Computed values

SiH3SiH2 adsorbed on Cl-precovered Ru(0001) with 5.9 Cl atoms per nm², 1.02 nm² cell by optB88-vdW//rev-vdW-DF2 (remark: the same calculation in rev-vdW-DF2 missed its lab check on clean surfaces; an adsorbate has partly split; an adsorbed state may be short-lived) -> ΔE_ads relative to the clean surface (positive = weaker adsorption) 1.66 eV